According to r2SCAN, W₂Rb₃Si₂N₈ in #115 has an average volume per atom of 18.3 Å³/atom. According to r2SCAN+rVV10, BiAs₃O₆ in #19 has a heat of formation of -1.30 eV/atom. At the r2SCAN level, PdNiY₃ in #148 shows an incompressibility of 67 GPa. At the r2SCAN level, GaAl2C in P63/mmc shows an incompressibility of 115 GPa. According to HSE06, In₄Ga₃O₁₃As in #146 has a computed minimum vertical gap between the valence and conduction bands of 2.62 eV and a computed band gap with SOC of 2.62 eV. According to r2SCAN+U, GaNiLa₂O₆ in #12 has a ρ of 7.15 g/cm^3 and an energy relative to competing phases of 27 meV per atom. At the r2SCAN level, Y₂C₂Te in #12 shows an average volume per atom of 19.9 Å³/atom. At the r2SCAN level, Pt₂₆Sc₅Te₁₀ in #79 shows an incompressibility of 64 GPa. At the r2SCAN level, a Co₃MnTi₂(112̄6) slab in #166 shows a surface formation energy of 2.50 J m-2. At the HSE06 level, Na5Nd4Au(BO3)6 in Cm (remark: 4f levels left out) shows a computed bandgap energy of 4.90 eV. According to r2SCAN, Mo₂N (dimolybdenum nitride) in #12 has a ρ of 9.50 g/cm^3, an energy relative to competing phases of 8 meV per atom, a crystal binding energy relative to isolated atoms of 5.71 eV/atom and a DOS(EF) of 0.49 per eV per atom. As measured, Mo2N (phase not stated) has a density of 9.46 g/cm³. At the HSEsol level, SnBe₇Cu₁₆SrSi₇Te₃₂ in #35 shows a computed bandgap energy of 0.75 eV.